Within rev-vdW-DF2, AlCl2 adsorbed on Rh(111) already carrying 9.9 AlCl adsorbates per square nanometre (slab area 1.01 × 10⁻¹⁴ cm² per cell) (remark: an adsorbed state may be short-lived) is found to have a Al-Cl bond length within the adsorbate of 2.09 Å.